r²SCAN+SOC gives the (11-20) surface of Pd2Cu7 (space group P-31m) (6.8 Å film) a density of states within about 0.2 eV of the Fermi level of 0.386 states/eV per atom.
hybrid DFT (HSE06) predicts that Ir₃Nb₂Mg(110) (space group P4/mmm, no. 123) (8.2 Å film) (remark: doubtful) has a density of states within about 0.2 eV of the Fermi level of 0.415 states/eV per atom.
rev-vdW-DF2 gives WTa₂Ge₆ (space group C222, no. 21) a density of states within about 0.2 eV of the Fermi level of 0.296 states/eV per atom.
AM05 gives GaRh₂YSi(100) (space group P4/nmm, no. 129) (4.1 Å film) a density of states within about 0.2 eV of the Fermi level of 0.458 states/eV per atom.
r²SCAN+SOC gives CaIrSn3 (space group I4mm) a density of states within about 0.2 eV of the Fermi level of 0.374 states/eV per atom.
DFT-PBEsol predicts that a slab model of the (001) surface of CrP₄ (about 11 Å thick, with As for the outermost P) has a density of states within about 0.2 eV of the Fermi level of 0.300 states/eV per atom, a spin polarisation near the Fermi level of -0.36 % and a largest spin moment on one atom of 1.397 μB.
DFT (r2SCAN) predicts that CuIrRu(001) (space group P4/nmm, no. 129) (10.8 Å film) has a density of states within about 0.2 eV of the Fermi level of 0.999 states/eV per atom.
hybrid DFT (HSE06) gives an isolated sheet of GeBiGaTe₄ (space group C2/m, no. 12) (1 layer) a density of states within about 0.2 eV of the Fermi level of 0.233 states/eV per atom.
WC gives W₃Ta(010) (space group Immm, no. 71) (4.5 Å film) a density of states within about 0.2 eV of the Fermi level of 1.201 states/eV per atom.
r²SCAN-L gives the (001) surface of AuSn4Sb (space group C2/c) (11.8 Å film) a density of states within about 0.2 eV of the Fermi level of 0.470 states/eV per atom.
optB86b-vdW gives ordered Sn₀.₂₅Ge₀.₇₅ (space group R3m, no. 160) a density of states within about 0.2 eV of the Fermi level of 0.067 states/eV per atom.
rVV10 predicts that an isolated sheet of MoCu₂Cl₆ (space group R3, no. 146) (2 layers) has a density of states within about 0.2 eV of the Fermi level of 0.563 states/eV per atom, a spin polarisation near the Fermi level of 99.98 % and a largest spin moment on one atom of 1.663 μB.
hybrid DFT (HSE06) predicts that Pd₃Eu(111) (space group Pm3̄m, no. 221) (9.5 Å film) has a density of states within about 0.2 eV of the Fermi level of 0.362 states/eV per atom, a spin polarisation near the Fermi level of 33.08 % and a largest spin moment on one atom of 6.940 μB.
r²SCAN+SOC gives RhLa₂ (space group R3̄m, no. 166) a density of states within about 0.2 eV of the Fermi level of 1.046 states/eV per atom and a mean Fermi velocity of 3.556 10⁵ m/s.
DFT (r2SCAN) gives In₃Pd₂ (space group P3̄m1, no. 164) a density of states within about 0.2 eV of the Fermi level of 0.274 states/eV per atom.
DFT-PBEsol predicts that RhMoZr₂ (space group Fm3̄m, no. 225) has a density of states within about 0.2 eV of the Fermi level of 0.790 states/eV per atom, a mean Fermi velocity of 3.722 10⁵ m/s, a shear modulus (Hill average) of 73.95 GPa, a Young's modulus (Hill average) of 194.5 GPa, an elastic constant C11 of 317.5 GPa and an elastic constant C12 of 104.2 GPa.
hybrid DFT (HSE06) gives Y₃PBi₂(101̄0) (space group P3̄m1, no. 164) (14.6 Å film) a density of states within about 0.2 eV of the Fermi level of 0.282 states/eV per atom.
DFT-PBEsol gives a (100) film of LaIrAl3 (about 9 Å thick, with In for the outermost Al) (remark: doubtful) a density of states within about 0.2 eV of the Fermi level of 0.721 states/eV per atom.
DFT-PBEsol predicts that SnZnYb(101̄0) (space group P6₃mc, no. 186) (4.0 Å film) (remark: doubtful) has a density of states within about 0.2 eV of the Fermi level of 1.986 states/eV per atom.
AM05 predicts that CuAgBa₂(112̄0) (space group R3m, no. 160) (6.9 Å film) has a density of states within about 0.2 eV of the Fermi level of 0.556 states/eV per atom.
DFT (LDA) predicts that Ba₂N(101̄1) (space group R3̄m, no. 166) (6.7 Å film) has a density of states within about 0.2 eV of the Fermi level of 0.538 states/eV per atom.
DFT (r2SCAN) gives the (110) surface of Ta5W4 (space group I4/mmm) (13.7 Å film) a density of states within about 0.2 eV of the Fermi level of 0.827 states/eV per atom.
DFT (r2SCAN) predicts that AuPdSc₂(110) (space group P4/mmm, no. 123) (4.7 Å film) has a density of states within about 0.2 eV of the Fermi level of 0.834 states/eV per atom.
WC gives SnAuSb(001) (space group P2₁3, no. 198) (13.3 Å film) (remark: doubtful) a density of states within about 0.2 eV of the Fermi level of 0.334 states/eV per atom.